[EAM (force field)] AuPd2Pt in P4/mmm: lowest zone-center optical phonon frequency (negative if imaginary) = 63.55 cm⁻¹
[GFN1-xTB (tight binding)] Ti4InCN2 in P-6m2: lowest zone-center optical phonon frequency (negative if imaginary) = 100.9 cm⁻¹
[PET-OMat-S (machine-learned potential)] CoPt6Ni in P4/mmm: lowest zone-center optical phonon frequency (negative if imaginary) = 72.72 cm⁻¹
[DFT-LDA] HfTa in Pm-3m, (001) plane strained biaxially by -2.25%: lowest zone-center optical phonon frequency (negative if imaginary) = 141.0 cm⁻¹